Computed values

crystal & space group & system & theory & shear modulus (Hill average) [GPa] & Young's modulus (Hill average) [GPa] & elastic constant C11 [GPa] & elastic constant C12 [GPa] & elastic constant C13 [GPa] \\
\hline
HfSnS$_{4}$ & P$\bar{3}$m1 & fixed HfSnSe$_{4}$ cell & rev-vdW-DF2 & 12.99 & 28.69 & 91.13 & 12.33 & -1.98 \\